LuCoNi$_{4}$Pb in Pnma was studied in DFT-PBE, where its formation energy equals -0.17 eV/atom. SnPtSe$_{4}$ in P2/c was studied in rev-vdW-DF2, where its formation energy equals -0.38 eV/atom. WTeO$_{6}$ in Pmm2 was studied in DFT (r2SCAN) (remark: doubtful: it includes the strain energy of another functional's geometry), where its formation energy equals -1.57 eV/atom. Na$_{2}$MoSe$_{4}$ in P$\bar{6}$2m was studied in DFT (r2SCAN) (remark: doubtful: it includes the strain energy of another functional's geometry), where its formation energy equals -0.67 eV/atom. In$_{2}$GaAs$_{3}$ in P3m1 was studied in PET-OMat-S+D3(BJ) (machine-learned potential), where its formation energy equals -0.18 eV/atom. ordered Ga$_{0.5}$Al$_{0.5}$N in R3m (R3m ordering, 38% unlike pairs) was studied in DFT-PBEsol, where its formation energy equals -1.01 eV/atom. VZn2Ge in P4/mmm was studied in DFT (r2SCAN) (remark: doubtful), where its formation energy equals -0.03 eV/atom. Within DFT-PBE, GeZnO$_{2}$ in P4/nmm (remark: doubtful: it includes the strain energy of another functional's geometry) is found to have a formation energy of -1.06 eV/atom. In$_{7}$GaWSe$_{7}$ in P3m1 was studied in PET-MAD-S 1.6 (machine-learned potential) (remark: doubtful: it includes the strain energy of another functional's geometry), where its formation energy equals -0.33 eV/atom. ordered Mg$_{0.5}$Zn$_{0.5}$O in P3m1 was studied in MACE-MPA-0 (machine-learned potential), where its formation energy equals -2.13 eV/atom. Within PET-OMAD-S (machine-learned potential), RbPbBr$_{2}$I in P4/mmm is found to have a formation energy of -1.23 eV/atom. Co$_{3}$InPbS$_{2}$ in R$\bar{3}$m was studied in DFT-PBEsol, where its formation energy equals -0.36 eV/atom. Within DFT-PBE, LiTi$_{2}$Te$_{4}$ in Fd$\bar{3}$m is found to have a formation energy of -0.71 eV/atom. TiMoRu3Co3 in P-4m2 was studied in MACE-MPA-0 (machine-learned potential), where its formation energy equals -0.10 eV/atom. CoNiB in Fmmm was studied in DFT (LDA) (remark: doubtful: it includes the strain energy of another functional's geometry), where its formation energy equals -0.31 eV/atom. ordered Ta$_{0.25}$Nb$_{0.75}$O$_{2}$ in P2/m was studied in DFT (LDA), where its formation energy equals -3.02 eV/atom. Within DFT-PBEsol, ordered InSb$_{0.75}$As$_{0.25}$ in P3m1 is found to have a formation energy of -0.08 eV/atom. K$_{2}$CdHgCl$_{6}$ in P4/mmm was studied in DFT-PBE, where its formation energy equals -1.57 eV/atom. ordered Mg$_{0.125}$Zn$_{0.875}$O in Pm was studied in DFT-PBE (remark: doubtful: it includes the strain energy of another functional's geometry), where its formation energy equals -1.56 eV/atom. CrFeSb2 in P-3m1 was studied in DFT (r2SCAN) (remark: doubtful: it includes the strain energy of another functional's geometry), where its formation energy equals 0.11 eV/atom. Within optB88-vdW, CdSn$_{3}$O$_{4}$ in P4mm is found to have a formation energy of -1.30 eV/atom. GaAl2As3 in P3m1 was studied in DFT-PBE (remark: doubtful: it includes the strain energy of another functional's geometry), where its formation energy equals -0.43 eV/atom. Y$_{2}$HfGeO$_{7}$ in Cm was studied in SevenNet-0 (machine-learned potential), where its formation energy equals -3.10 eV/atom. barium titanium sulfide (BaTiS$_{3}$) in P3m1 was studied in DFT-PBEsol, where its formation energy equals -1.39 eV/atom.